First-principles data

## TaWMoS<sub>6</sub> in Cm, sheet, 2 monolayers
PBE+D3(BJ) results
electronic DOS in a window of about ±0.2 eV centered on the Fermi energy: 0.364 states/eV per atom